DFT results

Q: What does hybrid DFT (HSE06) give for a neutral O interstitial (O_i) in NaAuSe2 (P2_1/c) (32-atom cell)?
A: The calculated largest energy gap near the Fermi level is 1.550 eV and the calculated energy gap between occupied and unoccupied states is 1.550 eV.

Q: What does DFT-PBEsol give for Zn10S2TeSe7 (P1) (far pair)?
A: The calculated largest energy gap near the Fermi level is 1.310 eV and the calculated energy gap between occupied and unoccupied states is 1.310 eV.

Task: estimate the r2SCAN0 result for a neutral N-on-P antisite (N_P) (site 2 of 3) in Ga6NP3As2 (P1) (24-atom cell).
Answer: calculated largest energy gap near the Fermi level 0.836 eV and calculated energy gap between occupied and unoccupied states 0.836 eV

Task: estimate the r2SCAN0 result for a neutral Te interstitial in Cd3Se2Te (I-4m2) (30-atom cell).
Answer: calculated largest energy gap near the Fermi level 2.247 eV and calculated energy gap between occupied and unoccupied states 2.247 eV

Q: What does HISS+SOC give for a neutral As-on-Ga antisite (As_Ga) (site 2 of 3) in ordered Ga0.375Al0.625As (Pm) (64-atom cell)?
A: The calculated largest energy gap near the Fermi level is 0.966 eV and the calculated energy gap between occupied and unoccupied states is 0.966 eV.

Task: estimate the r2SCANh result for InGa5Sb6 (P3m1).
Answer: calculated largest energy gap near the Fermi level 0.535 eV and calculated energy gap between occupied and unoccupied states 0.535 eV

Q: What does DFT (r2SCAN) give for Ga7CoN8 (Fmmm) (close pair)?
A: The calculated largest energy gap near the Fermi level is 0.988 eV and the calculated energy gap between occupied and unoccupied states is 0.988 eV.

Task: estimate the DFT-PBEsol result for a Sb-for-Te substitution (Sb_Te) (site 2 of 2) in LaYCu2O2Te2 (P4mm) (1 in 8).
Answer: calculated largest energy gap near the Fermi level 0.995 eV and calculated energy gap between occupied and unoccupied states 0.000 eV

Task: estimate the hybrid DFT (HSE06) result for AlBAs2 (P1).
Answer: calculated largest energy gap near the Fermi level 1.316 eV and calculated energy gap between occupied and unoccupied states 1.316 eV

Q: What does TASK give for a Sb-for-Pb substitution (Sb_Pb) in Pb2Ti3O8 (P-1) (1 in 4)?
A: The calculated largest energy gap near the Fermi level is 2.446 eV and the calculated energy gap between occupied and unoccupied states is 0.502 eV.

Task: estimate the DFT (r2SCAN) result for MnB4O7 (Cmcm).
Answer: calculated largest energy gap near the Fermi level 3.650 eV and calculated energy gap between occupied and unoccupied states 3.650 eV

Q: What does hybrid DFT (HSE06) give for Zn substituting for In in chalcopyrite AgInS2 (I-42d) (1 in 8)?
A: The calculated largest energy gap near the Fermi level is 1.529 eV and the calculated energy gap between occupied and unoccupied states is 0.000 eV.
Experimentally, undoped AgInS2 (chalcopyrite, I-42d) has a band gap of 1.9 eV.